DFT results

Sn4Te5SSe2, sheet / PBEsol / D(E) averaged from about 0.4 eV below to about 0.4 eV above EF: 0.306 states/eV per atom / alloy formation energy referenced to the corresponding Sn2S3Se and Sn2Te3Se sheets: 12.89 meV per atom
Sn2HfSe6 (space group No. 12), neutral Cu in an interstitial position (Cu(i)), simulation box of 27 atoms / LAK / computed largest energy gap near the Fermi level: 0.330 eV / computed ε(lowest unoccupied) − ε(highest occupied): 0.000 eV
AuAg3, (111)-oriented film, ~7 Å thick / PBE / lattice parameter a: 5.861 angstrom / mean distance to the closest neighbouring atom: 2.923 angstrom / vertical height h between the lowest and highest atoms: 4.799 angstrom
PdCoFe2 (space group No. 123) / LDA / D(E) averaged from about 0.2 eV below to about 0.2 eV above EF: 0.769 states/eV per atom / average electron speed at the Fermi level: 3.228 10⁵ m/s / electron spin polarization in an energy window around EF: -60.98 % / largest local magnetic moment (spin contribution): 2.812 μ_B